Simulation summary

Within r2SCAN on HSE06 geometries, a Mo_Hf center in monoclinic HfO2 (charge +1, spin 1/2, about C1 symmetry, nucleus: O with 1 Mo at 2.09 Å and 3 Hf at 2.19 to 2.30 Å, 2.09 Å from the atom with the most spin) (remark: in a test radical the isotropic part was over 25% off the all-electron value) is found to have a ¹⁷O hyperfine coupling (Axx + Ayy + Azz)/3 of -3.28 MHz and an A_dip(¹⁷O) (A∥ = A_iso + 2A_dip) of -5.71 MHz.
Within DD-PBE0 on HSE06 geometries, the F_O–Va_O complex in α-quartz SiO2 (space group P3221, no. 154) (charge 0, spin 1/2, about C1 symmetry, nucleus: O with 2 Si at 1.61 Å, 3.47 Å from the atom with the most spin) is found to have a ¹⁷O hyperfine coupling (Axx + Ayy + Azz)/3 of -11.4 MHz, an A_dip(¹⁷O) (A∥ = A_iso + 2A_dip) of -2.93 MHz, a ¹⁷O CQ of -5.65 MHz and a spin-up minus spin-down electron count in the atom's Voronoi cell of 0.036 electrons.
The Sn_In–Va_Zn complex in InGaZnO4 (space group P2/m, no. 10) (Ga and Zn ordered in rows, charge 0, spin 1/2, on the In site with 6 O at a mean 2.19 Å, about C1 symmetry, nucleus: O with 2 Ga at 1.89 to 1.91 Å and 1 Zn at 2.04 Å, 2.71 Å from the atom with the most spin) was studied in DD-PBE0 on HSE06 geometries (remark: this charge is never the stable one), where its ¹⁷O hyperfine coupling (Axx + Ayy + Azz)/3 equals -2.65 MHz, its A_dip(¹⁷O) (A∥ = A_iso + 2A_dip) equals -5.86 MHz, its ¹⁷O CQ equals 4.60 MHz and its spin-up minus spin-down electron count in the atom's Voronoi cell equals 0.029 electrons.
Within DD-PBE0 on HSE06 geometries, a P_Al center in alpha-Al2O3 (charge -3, spin 1/2, about C1 symmetry, nucleus: O with 3 Al at 1.82 to 1.87 Å and 1 P at 1.87 Å, 1.87 Å from the atom with the most spin) (remark: this charge is never the stable one) is found to have a ¹⁷O hyperfine coupling (Axx + Ayy + Azz)/3 of -48.7 MHz, an A_dip(¹⁷O) (A∥ = A_iso + 2A_dip) of -11.3 MHz, a ¹⁷O CQ of 1.52 MHz and a spin-up minus spin-down electron count in the atom's Voronoi cell of 0.076 electrons.